Simulation summary

r²SCAN run on NiCo2IrSe8 (space group P2/m) finished: Ni-site field-gradient asymmetry parameter = 0.07
r²SCAN run on tetragonal Au6PdV (space group P4/mmm) finished: V-site field-gradient asymmetry parameter = 0.29
r²SCAN run on hexagonal Zr3Y (space group P-6m2) finished: Y-site field-gradient asymmetry parameter = 0.04
r²SCAN run on Co2PdPtGe2 (space group P4mm) finished: Pd-site field-gradient asymmetry parameter = 0.06
r²SCAN run on monoclinic InAu6Sc2 (space group C2/m) finished: In-site field-gradient asymmetry parameter = 0.19
r²SCAN run on orthorhombic PtMnSi (space group Pnma) finished: Mn-site field-gradient asymmetry parameter = 0.20, EFG tensor eigenvalue V_zz for Pt = -6.65 ×10²¹ V/m², Pt-site field-gradient asymmetry parameter = 0.67
r²SCAN run on Fe2CoPt9 (space group P4/mmm) finished: Co-site field-gradient asymmetry parameter = 0.33
r2SCAN+rVV10 run on Ba3Zn2As2P2 (space group C2/m) finished: Zn-site field-gradient asymmetry parameter = 0.30
r²SCAN run on NiPt (space group C2/m) finished: Ni-site field-gradient asymmetry parameter = 0.16, EFG tensor eigenvalue V_zz for Pt = -3.81 ×10²¹ V/m², Pt-site field-gradient asymmetry parameter = 0.59
r²SCAN run on Sc2HfAu3 (space group Cmmm) finished: Hf-site field-gradient asymmetry parameter = 0.49
r²SCAN run on tetragonal CuIrYSi2 (space group I-4m2) finished: Si-site field-gradient asymmetry parameter = 0.05
r²SCAN run on monoclinic Ir2RhB2 (space group P21/m) finished: Rh-site field-gradient asymmetry parameter = 0.78
r2SCAN+U run on MnRhTeO6 (space group P-31c) finished: Mn-site field-gradient asymmetry parameter = 0.00
r²SCAN run on monoclinic InPt8Fe2 (space group C2/m) finished: Fe-site field-gradient asymmetry parameter = 0.18
r²SCAN run on monoclinic Pt8NbTa2 (space group C2/m) finished: Ta-site field-gradient asymmetry parameter = 0.26
r²SCAN run on LaY2Ir2PtZn3 (space group Amm2) finished: La-site field-gradient asymmetry parameter = 0.41
r²SCAN run on VCoPt (space group Cmcm) finished: V-site field-gradient asymmetry parameter = 0.06, Co-site field-gradient asymmetry parameter = 0.17
r²SCAN run on orthorhombic IrRhRuW (space group Pmmm) finished: W-site field-gradient asymmetry parameter = 0.99
r²SCAN run on orthorhombic AuPd4Co (space group Pmmm) finished: Co-site field-gradient asymmetry parameter = 0.54, EFG tensor eigenvalue V_zz for Au = -3.23 ×10²¹ V/m², Au-site field-gradient asymmetry parameter = 0.84
r²SCAN run on MoRhPt4 (space group C2/m) finished: Mo-site field-gradient asymmetry parameter = 0.17
r2SCAN+U run on orthorhombic Ir2RuCoO8 (space group Cmmm) finished: Ru-site field-gradient asymmetry parameter = 0.33
r2SCAN+rVV10 run on C10H8HgI2N2S2 (space group C2/c) finished: N-site field-gradient asymmetry parameter = 0.19, EFG tensor eigenvalue V_zz for Hg = -26.9 ×10²¹ V/m², Hg-site field-gradient asymmetry parameter = 0.11
r²SCAN run on monoclinic Pt3RhTi (space group C2/m) finished: Rh-site field-gradient asymmetry parameter = 0.35
r²SCAN run on Gd3OsAl3Ge2 (space group P-62m) finished: Gd-site field-gradient asymmetry parameter = 0.22, EFG tensor eigenvalue V_zz for Os = -8.41 ×10²¹ V/m², Os-site field-gradient asymmetry parameter = 0.00
r²SCAN run on orthorhombic AlHgTlF6 (space group Imma) finished: Tl-site field-gradient asymmetry parameter = 0.26, EFG tensor eigenvalue V_zz for Hg = 20.9 ×10²¹ V/m², Hg-site field-gradient asymmetry parameter = 0.78, modulus of the mercury nuclear quadrupole coupling e²Qq/h = 196 MHz, highest Hg NQR frequency = 108 MHz
r²SCAN run on orthorhombic PtNiFeTa (space group Pmmm) finished: Ta-site field-gradient asymmetry parameter = 0.08
r2SCAN+rVV10 run on triclinic AuTlBr6 (space group P-1) finished: Tl-site field-gradient asymmetry parameter = 0.20, EFG tensor eigenvalue V_zz for Au = 6.50 ×10²¹ V/m², Au-site field-gradient asymmetry parameter = 0.06, modulus of the gold nuclear quadrupole coupling e²Qq/h = 86.0 MHz, highest Au NQR frequency = 43.0 MHz
r²SCAN run on cubic Os7Yb4Ge6 (space group Im-3m) finished: Ge-site field-gradient asymmetry parameter = 0.15
r²SCAN run on monoclinic OsTl2K2O6 (space group C2/m) finished: Tl-site field-gradient asymmetry parameter = 0.30
r²SCAN run on tetragonal AlFeCa2PO3 (space group P4/nmm) finished: P-site field-gradient asymmetry parameter = 0.53
r²SCAN run on monoclinic NpAuLi2O6 (space group C2/m) finished: Li-site field-gradient asymmetry parameter = 0.07, EFG tensor eigenvalue V_zz for Au = 11.9 ×10²¹ V/m², Au-site field-gradient asymmetry parameter = 0.55
r²SCAN run on Nb2FeAu (space group P4/mmm) finished: Nb-site field-gradient asymmetry parameter = 0.23